Computed values

We ran r²SCAN on CuGa4La [Cmcm, No. 63] and found that its CIE L* is 85, its a* is 0.00, its yellowness (b*) is 3 and its CIE 1976 a,b chroma is 3.
We ran r²SCAN on Au3BaIn4 [P4/mmm, No. 123] and found that its bare Drude plasma energy is 5.63 eV, its minimum unscreened ħω_p over polarizations is 4.41 eV, its lowest plasmon energy ħω_pl is 10.65 eV, its −ε_1/ε_2 at 633 nm is 0.78, its solar absorptivity of the opaque material is 31 % and its daylight transmittance of a 10 nm film is 28 %.